Simulation summary

crystal, symmetry, system, functional, remark, result
"dehydrated amorphous SiO₂ with strained, exposed Si sites and 1.4 free OH/nm²", -, "C atom (bonded to 3 H and C; 0.9 Å above the adsorbate-free surface's top heavy atom) of intact adsorbed iPrOH, coverage 0.69 per nm²", r2SCAN ΔSCF on r2SCAN+rVV10 geometries, "not checked against measurements; one small patch, and a learned potential made the glass; the surface is metastable, as it has a lower form; at best metastable, as a reacted form is lower", "C 1s core-level shift (CLS) relative to C bonded to 3 H and C in gas-phase iPrOH, averaged over 2 such atoms 0.59 eV; initial-state part of the C 1s shift (relative to C bonded to 3 H and C in gaseous iPrOH, a mean over 2 such atoms) 1.36 eV; final-state (screening) part of the C 1s shift (relative to C bonded to 3 H and C in gaseous iPrOH, a mean over 2 such atoms) -0.77 eV"
wurtzite gallium mononitride, -, "Li_Ga–Zn_Ga pair, net spin 1 μB at charge 0 and 2 μB at charge -1, in a metastable form at charge -1", DFT-HSE06, from an extrapolated curve; such values missed their lab check, Franck–Condon relaxation energy in charge state -1 after a vertical transition from charge state 0 1.02 eV; Huang–Rhys S of the final charge state -1 after a vertical transition at the geometry of charge state 0 33
amorphous oxide with a metal composition of In:Ga:Zn = 3:1:1, -, "O atom (bonded to 2 In, 1 Ga and 1 Zn; 2.88 Å from the defect) at an O vacancy (charge +2; the missing O was bonded to 3 In and 1 Zn; nearest metals Zn at 2.1 Å, In at 2.3 Å, In at 2.4 Å, In at 2.6 Å and Ga at 3.8 Å)", HSE06 on r2SCAN geometries, such values missed their lab check; a learned potential made the glass, C_Q (e²qQ/h) of ¹⁷O 3.53 MHz
Al(N(CH3)2)2(Me-amd) adsorbed on Al-terminated Ni2Al3(10-11), -, "Me-amd: N,N'-dimethylacetamidinate", r2SCAN+rVV10//rev-vdW-DF2, the same calculation in rev-vdW-DF2 missed its lab check, "Ead (negative = bound) -3.42 eV; formation energy ΔEf with respect to solid aluminum and gaseous CH₄, NH₃ and H₂ 4.34 eV"
MgZnO2 (Pmc21) with Si on 6.25% of the Mg sites (1.3×10²¹ cm⁻³), -, "ordered alloy, periodic array of neutral dopants, at the undoped r2SCAN lattice, no spin-orbit coupling", TASK on r2SCAN geometries, the same calculation in HSE06 missed its lab check, "calculated host band gap change from the same number of free electrons alone (jellium countercharge, no dopant atoms) -0.182 eV; optical bandgap increase of the undoped host with as many excess electrons in a homogeneous neutralizing background 1.354 eV; m*_opt (undoped host + jellium, same electron concentration) 0.593 m_e; unscreened ωp of the jellium-compensated pristine host at equal electron concentration 2.48 eV"
clean Cu(110) surface after addition of 8.4 Cl/nm², -, "recoil ejection of Cl from the surface, kick along the outward normal to the Cl atom, which has 3 Cl-Cu bonds to the surface and lies 0.41 Å below the highest atom, 0.72 nm² cell at 0 K, one trajectory after a recoil of 3.584 eV", r2SCAN molecular dynamics, -, sphere-integrated magnetic moment on the Cl after 13.51 fs 0.00 μB; sphere-integrated magnetic moment on the Cl after 25.26 fs 0.00 μB; sphere-integrated magnetic moment on the Cl after 42.09 fs 0.00 μB; sphere-integrated magnetic moment on the Cl after 63.18 fs 0.00 μB; sphere-integrated magnetic moment on the Cl after 84.67 fs 0.00 μB
out-diffusion of H toward the Al-terminated γ-TiAl(110) surface, -, "indices of the four-atom cell, 1.5 H atoms/nm², from its most stable site 2.15 to 5 Å deep to that up to 2.15 Å deep", rev-vdW-DF2, not checked against measurements, overall classical barrier height (ZPE excluded) 0.55 eV; ZPE correction to the activation energy 0.05 eV; preexponential factor A at 300 °C 5.4e+12 s⁻¹
Si on Hf's site near the interface of monoclinic HfO2(001) on amorphous SiO2, -, "3.9 Å into the monoclinic HfO2 from interface 1, at a site bonded to 7 O", DFT-HSE06, one site in one model; includes a wider rearrangement of the stack; involves a charge at which the stack's own anions bond to each other; this method missed its lab check, "trap energy above the monoclinic HfO₂ valence band, +2/0 transition 1.59 eV; ε(+2/0) below the conduction band minimum of monoclinic HfO₂ 4.10 eV; thermodynamic charge-state transition energy (+2/0) measured from the valence band top of amorphous SiO₂ 2.14 eV; trap depth below the conduction band of amorphous SiO₂, +2/0 transition 5.33 eV"
C (carbon), Fd3̄m, "vacancy-mediated Sb diffusion on the C sublattice, path: the lowest for long-range travel, charge -1", DFT-r2SCAN, depends on the cell's size, Em 10.07 eV
WC (tungsten monocarbide), P6̄m2, "Fe in solid solution, rich limits set by the pure elements or spontaneous vacancies, ignoring other compounds", DFT-r2SCAN, this method missed its lab check; this route is in doubt, "equilibrium Ea for C-vacancy-assisted diffusion from the ground-state site, W-rich 8.11 eV; activation energy for C-vacancy-mediated diffusion at equilibrium under C-rich conditions, referenced to the most stable site 9.49 eV"
GeSe₂ in non-crystalline form, -, "one CO molecule, at one cell's bottleneck, centred 2.15 Å from the nearest atom of the undisturbed glass, closest contact C to Se 3.03 Å", rev-vdW-DF2 on r2SCAN+rVV10 geometries, not checked against measurements; a learned potential made the glass, "energy barrier for permeation from the gas phase to the highest saddle point on the most favourable path through the glass 0.49 eV; bottleneck energy of the easiest diffusion path through the glass, relative to the most stable site 0.76 eV"
interstitial H near the a-Al₂O₃/a-Si₃N₄ interface, -, "1.1 Å into the amorphous Si3N4 from interface 2, bonded to 1 O at charge +1, bonded to 1 Al + 1 Si at charge -1, Fermi level at the VBM of amorphous Si3N4, against H2 molecules", DFT-r2SCAN, one site in one model; its depth differs with its charge; not checked against measurements, E_f (q = +1) -0.17 eV